Calculated properties

r2SCAN+rVV10 with HSE06 band edges predicts that a Zn monovacancy in ZnCdMg2Se4 (space group #121) (remark: further charges may be stable) has a luminescence band width at 300 K for capture of an electron by the defect with charge -1 of 0.38 eV.
r2SCAN+rVV10 with HSE06 band edges predicts that an Ac monovacancy in AgAcCaTe3 (space group #11) (remark: further charges may be stable) has a photoluminescence linewidth at 300 K for recombination of a valence-band hole with the defect in charge state 0 of 0.33 eV.
r2SCAN with HSE06 band edges predicts that Cl on O's site in K3(SeO4)F (space group I4/mcm) has a photoluminescence linewidth at 300 K for recombination of a valence-band hole with the defect in charge state -1 of 0.68 eV.
r2SCAN with HSE06 band edges predicts that Fe replacing Zn in wurtz-kesterite ZnAg2SiS4 has a luminescence band width at 300 K for capture of an electron by the defect with charge +1 of 0.25 eV.
r2SCAN with HSE06 band edges predicts that O vacancy in YSc3O6 (space group P21/m) (site 2e at 0.47 0.25 0.1) (remark: further charges may be stable) has a photoluminescence linewidth at 300 K for recombination of a valence-band hole with the defect in charge state +1 of 0.65 eV.
r2SCAN with HSE06 band edges predicts that an As antisite on the Ga site in Ga4AsP3 (space group #215) has a photoluminescence linewidth at 300 K for recombination of a valence-band hole with the defect in charge state 0 of 0.22 eV.
r2SCAN with HSE06 band edges predicts that O vacancy in TiSn2O4 (space group P42/mbc) (site 8g at 0.34 0.84 0.25) (remark: further charges may be stable) has a luminescence band width at 300 K for capture of an electron by the defect with charge +2 of 0.39 eV.
r2SCAN with HSE06 band edges gives vanadium replacing Ge in CaGeO3 (calcium metagermanate) (space group #2) (2i site at (0.28, 0.77, 0.5)) a photoluminescence linewidth at 300 K for recombination of a valence-band hole with the defect in charge state 0 of 0.76 eV.
r2SCAN+rVV10 with HSE06 band edges gives a Sb antisite on the Ga site in Al2GaSb3 (space group #9) (remark: further charges may be stable) a photoluminescence linewidth at 300 K for recombination of a valence-band hole with the defect in charge state 0 of 0.17 eV.
r2SCAN with HSE06 band edges gives a Se monovacancy in Mg5Se4S (space group #71) (4j, frac. coords. 0.5 0 0.3) (remark: further charges may be stable) a photoluminescence linewidth at 300 K for recombination of a valence-band hole with the defect in charge state +1 of 0.49 eV.
r2SCAN+rVV10 with HSE06 band edges gives a S self-interstitial in AlPS4 (aluminum thiophosphate) (space group #112) a photoluminescence linewidth at 300 K for recombination of a valence-band hole with the defect in charge state -2 of 0.44 eV.
r2SCAN+rVV10 with HSE06 band edges predicts that Mn on Al's site in CaAl2Te4 (space group P4/nbm) (site 2c at 0.75 0.25 0) has a luminescence band width at 300 K for capture of an electron by the defect with charge 0 of 0.30 eV.